PBE predicts that KN₂Nb (space group Fd3̄m) has a ΔHf of -0.72 eV atom⁻¹.
HSE06 gives Ag₃RbTe₂ (space group C2/m) a calculated E_gap of 0.98 eV.
r2SCAN gives Tl2Ba2O5 (space group Cc) a density of 7.67 g/cm³ and a cohesive energy per atom of 4.26 eV atom⁻¹.
r2SCAN gives SrRh2BeSi (space group I4mm) a net magnetic moment μ of 0.00 μ_B/atom.
r²SCAN+rVV10 gives As₂Mn₆Se₃ (space group R3m) a mean atomic volume of 20.6 A^3/atom.
HSE06 predicts that AsINa₄ (space group P4/mmm) has a calculated direct band gap of 1.29 eV.
r2SCAN predicts that K₂Pb₈Rb₅ (space group R3̄m) has a largest local moment of 0.06 μ_B, a spontaneous magnetization of 0.02 T, a modulus of the electron spin polarization P(EF) of 31 % and an energy gain of the FM state over the most stable alternative spin configuration of 5 meV per magnetic atom.
PBE gives La₅Pt₂Te (space group I4/mcm) a ΔHf of -0.96 eV atom⁻¹.